## hydroxylated α-Al2O3(0001) surface with 15.3 bridging OH groups per nm², C atom (in a molecule with no bond to the surface; bonded to 3 H and Si; one of 3 alike) of intact adsorbed SiMe3(NEt2), adsorbed at an areal density of 0.73/nm²
HSE06 ΔSCF on r²SCAN+rVV10 geometries results
remark: not checked against measurements
core-level C 1s binding-energy shift (relative to C bonded to 3 H and Si in gaseous SiMe3(NEt2)): -0.60 eV

## orthorhombic titanium monosilicide in Pnma, added Mo atom, on a Si site, having kicked out the Si atom
r²SCAN results
net Bader charge of molybdenum: -0.39 e
Mo magnetic moment: 0 μ_B
relaxation volume: 25.5 Å³
minimum Mo-Si distance: 2.35 angstrom
minimum Mo-Ti distance: 2.49 angstrom

## free-standing α-PbO2-type (Pbcn) TiO2(100) slab with 6 cation layers, Miller indices referred to a 4.5 × 5.5 × 4.9 Å cell, 3 H2O adsorbed per 27 Å² surface cell on each side
one-shot HSE06 on r²SCAN+rVV10 orbitals and geometries results
remark: not checked against measurements; some molecules are loosely bound and turn easily; sensitive to the arrangement of H; the k-mesh can miss a band edge
VBM depth below the mean vacuum level of the two faces: 8.08 eV

## reaction Ru(cymene)(tmm)* → Ru(cyclo[C(C(CH3)2)CHCHC(CH3)CHCH])(tmm)* + H* on Ru(0001) precovered with 7.5 NH per nm², 1.59 nm² cell, cymene: p-cymene, tmm: trimethylenemethane
rev-vdW-DF2 results
remark: this method missed its lab check on clean surfaces' barriers; the layer has a lower arrangement that the search missed; it binds differently on the clean surface
difference in gas-referenced transition-state energy between the covered and clean surfaces (covered − clean): 1.63 eV